Computed values

HfTi2N3 in I4/mmm / GGA-PBEsol / elastic constant C33 592.7 GPa / elastic constant C44 146.8 GPa / Poisson's ratio (Hill average) 0.231 / longitudinal speed of sound in a polycrystal 7.867 km/s / transverse speed of sound in a polycrystal 4.651 km/s / elastic Debye temperature 709.2 K
HfZrTaN3 in I4mm / GGA-PBEsol / volume 11 Å³/atom
CdHgZn2P2BrCl in Cm / GGA-PBEsol / energy of formation -0.4 eV/atom
InAlAsSb in R3m, (11-20) surface, 6.5 Å film / GGA-PBE / calculated smallest direct gap 0.321 eV
NiAl2 (11-20) in P-3m1, 5.6 Å film / GGA-PBEsol / mean distance to the nearest neighbour 2.362 Å / distance between the film's outermost nuclei 4.320 Å / shortest distance between two atoms 2.317 Å
Sn2Mo2SSe7 in P3m1 / rev-vdW-DF2 / density of states within about 0.4 eV of the Fermi level 0.377 states/eV per atom
marcasite-type RuSb2 in Pnnm, Sn substituting for Sb, 25% Sn / GGA-PBE / lattice constant a 6.124 Å / lattice constant b 6.712 Å / lattice constant c 3.214 Å / mean distance from the doped site to its 6 nearest neighbours 2.925 Å / change in volume per atom 1.004 %
TaAl (10-10) in R-3m, 5.9 Å film / GGA-PBE / surface energy 1.9 J/m2